Simulation summary

| compound | symmetry | system | theory | computed bandgap [eV] |
|---|---|---|---|---|
| half-Heusler RuHfSb | - | (110)-oriented surface, film thickness 8.8 Å | HISS | 0.00 |
| WNbSi2C4 | P3m1, trigonal | (11-20)-oriented surface, film thickness 7.8 Å | HSE06 | 0.00 |
| In2Ni2Sr | - | slab model of the (001) surface, film thickness ~10 Å, plane indexed on the ordered lattice | mBEEF | 0.00 |
| Sn2Al3RhY3 | P-62m, hexagonal | (10-10)-oriented surface, film thickness 6.2 Å | HSE06 | 0.00 |